TASK gives an O vacancy near the nitrided SiO2/4H-SiC interface (polar faces) (2.3 Å into the amorphous SiO2 from interface 2, the C face, (000-1), of 4H-SiC against nitrided SiO2, at a site bonded to 2 Si) (remark: one site in one model; a metastable level in HSE06; not converged with the cell's size; the same calculation in HSE06 missed its lab check) a transition level above valence band of 4H-SiC (+2/+1) of 1.09 eV.